DFT results

Task: estimate the DFT-HSE06 result for ScNbNi4Al2 [P-6m2, no. 187].
Answer: enthalpy of formation -0.5 eV per atom

Task: estimate the DFT-PBEsol result for YGe3 [Cmcm, no. 63] (pressure: 6 GPa).
Answer: D(E) averaged from about 0.2 eV below to about 0.2 eV above E_F 0.300 states/eV per atom

Q: What does r2SCAN+SOC give for Ti2Nb3Ru5 [P4/mmm, no. 123]?
A: The D(E) averaged from about 0.2 eV below to about 0.2 eV above E_F is 0.878 states/eV per atom.

Task: estimate the PBEsol+DMFT result for orthorhombic MoB ((100) plane strained biaxially by +1%).
Answer: calculated electronic band gap 0.0 eV
Experimentally, unstrained MoB (β, Cmcm) has a band gap of 0 eV (metallic, no gap).